Computed values

C6H8I4Hg2N2 in P-1, at 8 GPa by PET-OMat-S+D3(BJ) (machine-learned potential) -> volume per atom 12.9 Å³/atom
K3Ag2AuAs2 in C2/m, -2.4% biaxial strain parallel to (001) by r2SCAN meta-GGA -> longest As–neighbour distance in the first coordination sphere 2.566 Å, ε⊥ (normal to the (001) plane) 1.823 %
ethanenitrile in P21/c by DFT-LDA (remark: doubtful) -> mh* (harmonic average over directions) 2.461 m0
CaRuPb2O6 in R-3, uniaxial strain ε = +3% along [1-100] by DFT (PBEsol) -> density of electronic states g(E) within roughly 0.2 eV on either side of the Fermi level 0.379 states/eV per atom, DOS spin polarization near EF 26.92 %, largest single-site spin moment (m_max) 0.852 Bohr magnetons, E_strain 3.974 meV/atom, σ_uniaxial (tensile > 0) 3.055 GPa
Ni7Cu2 in P-62m by MACE-MPA-0 (machine-learned potential) -> ΔHf 0.07 eV atom⁻¹
Y3Cu3SeS5 in P31m by DFT (PBEsol) -> calculated band gap 1.16 eV
SrCaSiO4 in Cmcm by HSE06 hybrid DFT (remark: doubtful: it includes the strain energy of another functional's geometry) -> ΔHf -2.96 eV atom⁻¹
LaZr2Al in Cmcm by r²SCAN+SOC -> density of electronic states g(E) within roughly 0.2 eV on either side of the Fermi level 1.139 states/eV per atom